Crystal; Symmetry; Theory; Result
orthorhombic NbScBO; Pmmn; PBE; "modulus of rigidity (G) 146 GPa; Young's modulus (Y) 354 GPa"
trigonal Fe4BaO7; P-31c; r2SCAN+U; "calculated density 4.91 g/cm³; E_compound − E_competing phases -9 meV/atom"
monoclinic LaKF4; P21/m; r2SCANh; magnetization M 0.00 μB per atom
ZnCo4Fe3O8; Pmm2; r2SCAN; magnetization M 0.00 μB per atom
rhombohedral Al2V5C3; R-3m; r2SCAN; "calculated density 5.09 g/cm³; E_compound − E_competing phases 3 meV/atom; cohesive energy 5.94 eV atom⁻¹; electronic DOS g(EF) 0.50 per eV per atom"
hexagonal AsF3; P63; r2SCAN+D4; volume per atom 17.0 A^3/atom
tetragonal CuZr2; I4/mcm; PBEsol; "intrinsic (phonon-limited) resistivity along the easy transport direction at 300 K 82.78 μΩ·cm; ρ_max/ρ_min over crystal directions 1.53; Ziman resistivity ρe-ph at T = 77 K 20.93 μΩ·cm; phonon-limited (1/ρ)(dρ/dT) at T = 300 K 0.35 % per K; electron momentum relaxation time at 300 K (Drude model) 3.3 fs; DFT-PBEsol intraband plasma frequency 3.74 eV"
MnZn2As2; Pmmn; r2SCAN+rVV10; E_f -0.26 eV atom⁻¹
orthorhombic Ni4CoMn4Mg; Amm2; r2SCAN; "maximum atomic magnetic moment μ_max 3.67 μ_B; spontaneous magnetization 1.78 T; spin polarization ratio at the Fermi energy (absolute value) 97 %; E(lowest non-FM order) − E(FM) 38 meV per magnetic atom"
antiperovskite K3OBr; -; HSE06; theoretical Eg^dir 2.20 eV
hexagonal Li5OCl3; P63/mcm; HSE06; theoretical bandgap 5.46 eV
hexagonal Be3Ni; P63/mmc; r2SCAN; "calculated density 4.26 g/cm³; E_compound − E_competing phases 18 meV/atom; cohesive energy 4.29 eV atom⁻¹; electronic DOS g(EF) 0.29 per eV per atom"